Calculated properties

rhombohedral Ni₄CdTl₃O₁₄ [R3̄m, No. 166], double counting: following, bands: r2scan, kelvin: 600 by r2SCAN+DMFT at 600 K -> magnetic-ion character at the poorer band edge in DMFT, set to 0 if gapless or if a wide band determines the gap 0.00 %